First-principles data

We ran rev-vdW-DF2 on SiH3N(CH3)2 on Si-terminated RhSi(011) (MnP prototype, axes b < a < c) (remark: this method missed its lab check; some starts fell apart, so it may be short-lived) and found that its adsorption energy E_ads (negative = bound) is -1.76 eV and its E_form using CH4, NH3, SiH4 and H2 gases as references is -0.14 eV.

When P21/c ZrO2 co-doped with 3.12% Sc on the cation sublattice and 1.56% F on the anion sublattice (stress-free, one quasi-random Zr31ScO63F cell) is calculated with r²SCAN+rVV10 (remark: not checked against measurements), the isotropic aggregate bulk modulus, (KV + KR)/2 is 173 GPa and the Hill average of the shear modulus, μH is 92 GPa.

When the etch step (*Si)2GeF2 → the surface without it + GeF2(g) (GeF2 leaving; once the site has reacted with 1 F2) on Si0.5Ge0.5(100)-(2×1) with its dimer atoms each bearing one F (at a site where one Ge atom starts bonded to F at 1.72, F at 1.77, Si at 2.39, Si at 2.40 Å, 1.22 nm² cell) is calculated with RPBE//r²SCAN+rVV10 (remark: not checked against measurements; one random arrangement of the alloy), the energy change of the surface reaction up to the adsorbed products, without desorption is 0.99 eV.

We ran r²SCAN+rVV10 on the tetragonal (P42/nmc) phase of Hf0.5Zr0.5O2 doped with Mg on 3.12% of cation sites, with 1.56% of the O sites vacant for charge compensation (clamped to the polar phase's (001) plane at -1% biaxial strain, in its own lowest orientation, one quasi-random Zr16Hf15MgO63 cell) and found that its average Z*_Born(Mg) is 2.30 e, its average Z*_Born(Hf) is 5.26 e, its average Z*_Born(Zr) is 5.39 e and its average Z*_Born(O) is -2.66 e.

We ran PBE0-D3(BJ)/SMD//B3LYP-D4 on the aqueous cleavage of the Si-O bond of Si(OSi(OH)3)2F-OSi(OH)3 (a cluster model of SiO2) by HF with H3O⁺ (3 further explicit waters, etchant at 1 mol/L, its parts already together, associative path) (remark: this method missed its lab check; the change with temperature is unreliable) and found that its decadic logarithm of the Eyring–Polanyi rate per bond in s⁻¹ at 80 °C with the pre-formed etchant complex at 1 mol dm⁻³ is 0.9.

We ran ωB97X-D3(BJ) on gaseous ReO⁺ (quintet, cation of: rhenium monoxide) (remark: a ground state's spin is unsure) and found that its Re–O separation is 1.664 Å.

We ran r²SCAN+rVV10 on the etch step Br2(g) → Br (held as an anion, near the surface but with no covalent bond to it) + Br (on its neighbour Si and the site's own Si), with the surface's Si-Si (the named bond) parted (the first reaction of Br2 near the Si-Si back bond of (*Si)2SiBr2; once the site has reacted with 1 Br2) on (2×1)-reconstructed Si(100) carrying one Br on every dimer atom (1.18 nm² cell) (remark: this method missed its lab check on barriers; another bond may react more easily; includes the strain of a crowded layer; one ligand starts as a bridge to another atom) and found that its activation energy from the adsorbed state is 1.70 eV, its transition state energy with respect to the separated reactants is 1.36 eV, its reverse barrier is 0.54 eV and its effective activation energy Ea,eff (largest uphill climb from any state to a later one) is 1.70 eV.

When the N interstitial in 3C-silicon carbide (3C polytype, charge +2, spin 1/2, about C2v symmetry, nucleus: Si with 3 C at 1.83 to 1.86 Å and 1 N at 1.85 Å, 1.85 Å from the atom with the most spin, mean of 2 alike) is calculated with r²SCAN on HSE06 geometries, the net unpaired spin inside the atomic Voronoi polyhedron is -0.001 electrons.

Experimentally, VSi2 (P6222) has a work function of 3.2 eV (298 K). We ran RPBE//rev-vdW-DF2 on the (11-21) facet of VSi2 (vanadium disilicide) in #180 (outer planes as cut: VSi2/Si/VSi/VSi2 at depths of 0.0/1.4/1.5/1.8 Å) (remark: not checked against measurements) and found that its WF is 4.3 eV.

When the elementary step SiCl2CH2CHCH2* → CH2CHCH2* + SiCl2* on NiSi(111) with mixed Ni/Si termination is calculated with harmonic transition-state theory on r²SCAN+rVV10//rev-vdW-DF2 (remark: the same calculation in rev-vdW-DF2 missed its lab check on barriers; the saddle has no imaginary mode on a rigid slab), the log10 k_fwd (s⁻¹) at 200 °C is -1.5, the log10 k_fwd (s⁻¹) at 300 °C is 1.0, the log10 k_fwd (s⁻¹) at 400 °C is 2.8 and the log10 of the site-normalized backward rate constant in s⁻¹ at unit coverages, 300 °C is -3.7.

When the reaction GaMe3 → GaMe2* + Me* (GaMe3 = trimethylgallium) on bare TiN(100) (1.16 nm² cell) is calculated with rev-vdW-DF2//r²SCAN+rVV10 (remark: r2SCAN+rVV10 missed its lab check on barriers; the saddle may be that of another motion), the activation barrier from the adsorbed state is 1.28 eV and the ETS relative to the separated reactants is 0.07 eV.

When substitutional N at the O site in low-density amorphous InGaZnO4 (ρ = 5.24 g/cm³) (at an O site originally bonded to Ga at 1.91 Å, Zn at 1.95 Å, In at 2.17 Å) is calculated with DFT-HSE06 (remark: a learned potential made the glass; not checked against measurements, and a related check on crystals missed; one site in one model), the reaction energy ΔE for V_O (charge 0) + ½N2 → filled site (charge -1) with EF at the conduction band minimum (negative if favourable) is -0.39 eV and the reaction energy ΔE for V_O (charge +2) + ½N2 → filled site (charge -1) with EF at the conduction band minimum (negative if favourable) is -1.39 eV.

We ran r²SCAN+rVV10 on the reaction MoF6 → MoF5* + F* at a full inhibitor layer of butylphosphonic acid (bound by BuPO3H2 + OH* → PC4H10O3* + H2O; 3.4 per nm²), less one molecule per cell, on amorphous SiO2 with 4.1 OH per nm² (1.45 nm² cell) (remark: an unconfirmed saddle; one patch of a glass that a learned potential made; the slab has a lower form) and found that its Bader atomic charge of the O atom taking part in the reaction, at the transition state is -1.55 e, its Bader atomic charge of the Si atom taking part in the reaction, at the transition state is 3.37 e, its Bader atomic charge of the Mo atom taking part in the reaction, at the transition state is 3.15 e and its Bader atomic charge of the F atom taking part in the reaction, at the transition state is -0.71 e.

When the aqueous cleavage of the Si-Si bond of Si(SiH3)(PH2)(OH)-SiH3 (a cluster model of silicon with phosphorus) by OH⁻ (3 further explicit waters, etchant at 1 mol/L, associative path) is calculated with ωB97M-V/C-PCM//B3LYP-D4 (remark: this method missed its lab check), the free energy of the pre-reaction complex with respect to the isolated reactants at 25 °C is -20.9 kJ/mol, the ΔG‡(TS1) vs. separated reactants (Si–O formation, 25 °C) is 33.5 kJ/mol, the relative free energy ΔG of the adduct IM1 at 25 °C (separated reactants taken as zero) is -3.8 kJ/mol, the ΔG(TS2, Si–Si cleavage) vs. separated reactants at 25 °C is 9.1 kJ/mol, the G_rel of intermediate 2 after bond scission and attachment of a new group to the center (25 °C, reference: separated reactants) is -14.0 kJ/mol and the free energy of the H-transfer transition state TS3 relative to the isolated reactants at 25 °C is -8.3 kJ/mol.

We ran DFT-r2SCAN on L12 ScIr3 (remark: not checked against measurements) and found that its combined area of the spin-up and spin-down Fermi surfaces is 48.7 Å⁻², its Fermi velocity averaged over the Fermi surface is 5.35 ×10⁵ m/s and its density of states at the Fermi level is 1.15 states/(eV atom).

We ran ωB97M-V//ωB97X-D3(BJ) on gaseous Si(NH2) (name: amidosilicon) and found that its multiplicity of the electronic ground state is 2.

We ran DFT-r2SCAN on barium-doped Hf0.5Zr0.5O2 in the polar Pca2_1 phase, Ba on 6.25% of cation sites with compensating V_O on 3.12% of O sites ((001) film at -2% biaxial strain, one quasi-random Hf15Zr15Ba2O62 cell, single domain, axis 1 the long one and 3 along the polarization as counted from fluorite) (remark: not checked against measurements) and found that its stiffness tensor element c11 is 398 GPa, its stiffness tensor element c22 is 331 GPa, its stiffness tensor element c33 is 362 GPa, its stiffness tensor element c23 is 125 GPa, its stiffness tensor element c13 is 123 GPa and its stiffness tensor element c12 is 164 GPa.

We ran DFT-PBEsol on P at the Cu(111)/TaN(0001) coincidence interface with N-terminated WC-type TaN (one solute atom per 0.66 nm², matched at 4:3 surface cells, rotated by 30°, TaN strained by -0.6% and -0.6%) (remark: not checked against measurements; an idealized interface, with no sites tried inside the TaN) and found that its segregation energy at the preferred site with respect to the substitutional position in bulk Cu (negative = exothermic) is -0.49 eV.

When tetrakis(tert-butoxo)hafnium adsorbed on a full inhibitor layer of acetylacetone (enol) (bound by Hacac + NH2* → C5H7O2* + NH3; 3.4 per nm²), less one molecule per cell, on amorphous Si3N4 film surface with NH2 and NH site densities of 4.3 and 4.3 nm⁻², respectively (1.16 nm² cell, gas at 10 Pa) is calculated with transition-state theory on HSE06-D3(BJ)//r²SCAN+rVV10 (remark: not checked against measurements; crowded by its periodic images; one patch of a glass that a learned potential made; the slab has a lower form; with estimated vibrations), the log10(θ) at adsorption-desorption equilibrium for the intact molecule, 250 °C, reactions ignored is -7.2.

When a neutral O atom interacting with a neutral P atom in vacuum (lowest electronic state found, relative to the separate atoms) is calculated with scalar-relativistic MP2 (remark: not checked against measurements), the two-body interaction energy at 0.35 Å separation is 826.9 eV, the two-body interaction energy at 0.4 Å separation is 585.2 eV, the two-body interaction energy at 0.45 Å separation is 427.5 eV, the two-body interaction energy at 0.5 Å separation is 321.8 eV, the two-body interaction energy at 0.6 Å separation is 197.0 eV and the two-body interaction energy at 0.7 Å separation is 122.9 eV.

When the 96 O atoms in amorphous Ga-Zn mixed oxide with a molar Ga-to-Zn ratio of 2:1 (defect-free, quenched sample 2) is calculated with DFT-r2SCAN (remark: not checked against measurements; a learned potential made the glass), the O 1s XPS binding energy shift from the all-O average (initial-state approximation, mean of the 34 sites bonded to 2 Ga and 1 Zn) is -0.05 eV, the O 1s XPS binding energy shift from the all-O average (initial-state approximation, mean of the 10 sites bonded to 2 Ga and 2 Zn) is 0.28 eV, the average initial-state O 1s binding energy shift of the 28 atoms coordinated by 3 Ga, relative to the average over all O atoms is 0.26 eV, the O 1s XPS binding energy shift from the all-O average (initial-state approximation, mean of the 13 sites bonded to 1 Ga and 2 Zn) is -0.41 eV and the O 1s XPS binding energy shift from the all-O average (initial-state approximation, mean of the 5 sites bonded to 1 Ga and 3 Zn) is -0.33 eV.

We ran transition-state theory on RPBE on Au/Au(2 ML)/Ru(0001) (single adatom, pseudomorphic film) (remark: not checked against measurements; the adatom is metastable, as it's lower once it enters or rearranges the surface; the added element's arrangement is assumed; the prefactor is assumed, and may be tenfold off; only a scale, as the barrier is under 3 kT) and found that its Γ_hop per path in the easiest direction at 400 °C is 1.2e+12 s⁻¹.

We ran LAK on r²SCAN geometries on an O atom (bonded to 2 In and 1 Ga; to 3 In and 1 Ga without the defect; 3.64 Å from the defect) at interstitial H (charge -1; as a hydroxyl; nearest metals Zn at 2.2 Å, In at 2.4 Å, In at 2.6 Å, In at 2.7 Å and Ga at 3.0 Å) in non-crystalline In–Ga–Zn oxide with [In]:[Ga]:[Zn] = 3:1:2 (remark: such values missed their lab check; a learned potential made the glass; metals trap two of the electrons, and in HSE06 such forms are almost never as stable as charge +1) and found that its ¹⁷O QCC (C_Q) is 4.53 MHz.

We ran DFT-PBEsol on TiO2 in its rutile form ((110) film strained 25% of the way to the lattice of IrO2, space group Cmm2, the ideal rutile cell's axes a ≤ b) (remark: the same calculation in r2SCAN+rVV10 missed its lab check; functionals disagree on whether it's polar; the cell is polar, so this may be a frozen ferroelectric's response; r2SCAN+rVV10 missed a lab check of how strain shifts anatase's soft mode; undoped rutile TiO2 comes out much too soft) and found that its soft-mode frequency along the a axis is 114 cm⁻¹, its soft-mode wavenumber along b is 114 cm⁻¹, its frequency of the soft mode polarized along c is 129 cm⁻¹, its soft-mode share of the a-axis lattice permittivity is 0.53, its relative contribution of the soft mode to the lattice dielectric constant along b is 0.53 and its soft-mode fraction of the ionic dielectric constant along c is 0.96.